crystal  symmetry  functional  Drude plasma energy ħΩ_p [eV]  rms electron group velocity at EF [×10⁵ m/s]  product of resistivity and mean free path [×10⁻¹⁶ Ω m²]  smallest principal plasma frequency [eV]  plasma frequency along the direction where it is highest [eV]  resistivity–mean free path product along the best axis [×10⁻¹⁶ Ω m²]
Mn₃P₄  C2/m, #12  DFT-r2SCAN  2.78  3.60  24.3  2.19  3.28  16.9
Ba₂ZrO₃  Immm, #71  DFT-r2SCAN  1.07  2.66  149  0.21  1.64  72.6
LaCoCuGa₂  P4/nmm, #129  DFT-r2SCAN  2.77  3.34  22.7  1.04  3.31  16.0
VCoIr₂  P4/mmm, #123  DFT-r2SCAN  4.05  3.72  12.4  3.98  4.20  10.7
Pd₇GaP₂  I4/mmm, #139  DFT-r2SCAN  4.28  5.25  16.9  4.00  4.42  15.4
Ca₂Ru₂CAs₂  C2/m, #12  DFT-r2SCAN  3.51  4.25  18.9  1.99  4.49  12.8
Sc₂IrZn  P4/mmm, #123  DFT-r2SCAN  4.49  5.01  12.8  4.10  4.68  11.7
Ba2GaGeAs  Pmmn  r2SCAN+rVV10  0.73  3.06  310  0.33  0.97  183